DFT results

A Zn atom (bonded to 3 O at 1.85 to 1.91 Å) in non-crystalline Ga-Zn oxide of metal composition Ga:Zn = 1:5 (quenched, defect-free, sample ID 1) was studied in LAK on r2SCAN geometries (remark: such values missed their lab check; a learned potential made the glass), where its QCC C_Q for Zn-67 equals 55.9 MHz.
A Ru atom (in O2Ru; bonded to 2 O, and to 4 Mo of the surface) of reacted RuO4 (split into ORu (on Mo) and 3 × O (on Mo)) on clean (110) surface of molybdenum (0.89 nm⁻² coverage) was studied in PBEsol ΔSCF on r2SCAN+rVV10 geometries (remark: its lab check passed, but had no case like this; its calibration, in a metal, may not carry over; other products may be lower; less sure for a transition metal in a compound), where its Ru 3d5/2 binding energy (referenced to the Fermi level, calibrated to one measured line) equals 279.25 eV.